Simulation summary

HSE06 predicts that Sc2O3 in P-3m1 has a magnetization M of 0.0 μB per atom.
r2SCAN predicts that orthorhombic K$_2$AgAs in #63 has a magnetization M of 0.0 μB per atom.
r2SCAN gives CdSO4 in I41/a a magnetization M of 0.0 μB per atom.
r2SCAN gives orthorhombic MnFeO$_4$ in #65 (remark: the magnetic order is undecided) a magnetization M of 0.2 μB per atom.
r2SCAN+U+rVV10 predicts that monoclinic CaMnF$_5$ in #15 has a magnetization M of 0.0 μB per atom.
r2SCAN predicts that SnHgK2Te4 in I-42m has a magnetization M of 0.0 μB per atom.
r2SCAN gives orthorhombic Si$_3$N$_4$ in #36 a magnetization M of 0.0 μB per atom.
r2SCAN+rVV10 predicts that Tl2Ba2O3 in R-3m has a magnetization M of 0.0 μB per atom.
r2SCAN+rVV10 gives SbP2Se3Cl3 in P31m a magnetization M of 0.0 μB per atom.
r2SCAN predicts that trigonal Mn$_2$As$_2$O$_7$ in #162 has a magnetization M of 0.0 μB per atom.
PBE predicts that HfCO4 in I41/amd has a magnetization M of 0.0 μB per atom.
r2SCAN+rVV10 gives LiTlSnTe2 in P4/nmm a magnetization M of 0.0 μB per atom.
PBE predicts that trigonal La$_2$TeO$_6$ in #164 has a magnetization M of 0.0 μB per atom.
r2SCAN+U gives triclinic Cs$_3$NiO$_2$(O$_2$)$_2$ in #2 a magnetization M of 0.0 μB per atom.
r2SCAN predicts that NaTlPb2 in P4/mmm has a magnetization M of 0.0 μB per atom.
r2SCAN+rVV10 predicts that rhombohedral NaY$_2$CuTe$_4$ in #160 has a magnetization M of 0.0 μB per atom.